Calculated properties

PBEsol on HSE06 geometries run on 3C-SiC in F-43m, Rh on Si's site, 3C polytype, charge -1, spin 1, about Cs symmetry, nucleus: Rh with 4 C at 2.02 Å, part of the defect and with the most spin (remark: transition-metal guests' couplings missed their lab check; the ground state is unsure; the orbital term is left out, and may be large) finished: ¹⁰³Rh isotropic hyperfine parameter a = 2.84 MHz, anisotropic ¹⁰³Rh hyperfine constant b (A∥ = a + 2b) = 2.00 MHz
DD-PBE0 on HSE06 geometries run on α-Al2O3 in R-3c, Rh in an interstitial position, charge +1, spin 1, about S6 symmetry, nucleus: Rh with 6 O at 2.15 Å and 2 Al at 2.24 Å, part of the defect and with the most spin (remark: transition-metal guests' couplings missed their lab check; the orbital term is left out, and may be large) finished: ¹⁰³Rh isotropic hyperfine parameter a = 80.1 MHz, anisotropic ¹⁰³Rh hyperfine constant b (A∥ = a + 2b) = 3.11 MHz